First-principles data

When the band of the antisymmetric C-H stretch of CH3 bonded to Si (6 modes per cell) at the reacting site before the step O-SiMe3* + WF6 → O-WF5* + SiMe3F (earlier: SiMe3(NMe2) binds at O-H and loses NMe2 as HNMe2) on SiO2(101) (α-cristobalite, 4.9 single silanols/nm²) (1.6 nm² surface cell) is calculated with PBEsol, the mean length of the stretching bonds is 1.104 Å.